First-principles data

Calculations on a neutral Hf vacancy in HfNbCrN3 [P3m1] (24-atom cell, from the pure elements) with PET-OMat-S (machine-learned potential) yield a defect formation energy of 2.4 eV.
Calculations on a sheet of In2TeSe [R3m] (1 layer) with PBE+D3(BJ) yield a cleavage energy E_cl of 0.3 J/m2.
With MACE-MPA-0 (machine-learned potential), we obtain for zinc blende BeS [F-43m] a mean atomic volume of 14 Å^3/atom.
With DFT (PBEsol), we obtain for RuOs3GeSn3 [P1] an average distance between Os and its 13 nearest neighbours of 2.914 angstrom.
Calculations on a Fe-for-Hf substitution in BaHfO2S [P4mm] (1 of 8 replaced) with DFT (PBE) yield a theoretical E_LUMO − E_HOMO of 0.602 eV.
With r2SCAN meta-GGA, we obtain for a neutral Se vacancy defect (site 7 of 7) in a sheet of Sn4SSe7 (supercell size: 36 atoms, reference: pure elements) (remark: doubtful: it includes the strain energy of another functional's geometry) a defect formation energy of 1.7 eV.
With HSE03, we obtain for an isolated sheet of Sn2AsBr [Pmn2_1] (N = 2 layers) a theoretical minimum direct band gap of 1.187 eV.
Calculations on a (001)-oriented surface of SeS [P4/mmm] (8.2 Å thin film) with DFT-LDA yield an average nearest-neighbor distance of 2.630 angstrom, a film thickness measured between the outermost atomic centers of 5.525 angstrom and a shortest nearest-neighbor distance of 2.629 angstrom.
With DFT (PBE), we obtain for the (110) surface of B2 TiRu [Pm-3m] (10.9 Å film) a surface formation energy of 2.6 J/m2.
With r2SCAN+D3(BJ), we obtain for Bi substituting for Te (next to 4 Cd) in MgCdZnTe3 [P3m1] (1 in 18) (remark: doubtful: the moment doesn't fit the electron count, so bands are partly filled on this k-mesh) a net spin magnetisation per cell of 0.556 μB and a largest local spin magnetic moment μ_spin of 0.108 μB.
With DFT (PBE), we obtain for HfTi2N3 [P2/m] a lattice parameter a of 5.349 angstrom, a b-axis lattice constant of 3.091 angstrom, a cell length c of 7.550 angstrom and an angle β between the conventional lattice vectors a and c of 90.09 deg.
Calculations on a Sb-for-Si substitution in Sn3SiGe4 [P-43m] (1 of 4 replaced) with DFT (PBEsol) yield a substitutional energy of 0.4 eV.